Simulation summary

| Crystal | Space group | Case | Functional | Remark | Result |
|---|---|---|---|---|---|
| Fe<sub>4</sub>C<sub>3</sub>O | R-3m, no. 166 | - | MACE-MPA-0 (machine-learned potential) | without LO-TO splitting | ω<sub>max</sub>(Γ) 354 cm-1 |
| Pt<sub>4</sub>PdNi<sub>5</sub> | P4/mmm, no. 123 | - | PBEsol+SOC | - | net magnetization 0.46 μ_B/atom |
| VPt3Se4Te4 | P3m1 | spins alternating (10-10) planes | HSE06+D3(BJ) | doubtful: it includes the strain energy of another functional's geometry | relative energy vs. FM start 14.77 meV per V atom |
| BaPdAs | P-6m2 | - | sX-LDA | - | mean carrier speed at the Fermi energy 5.903 10⁵ m/s |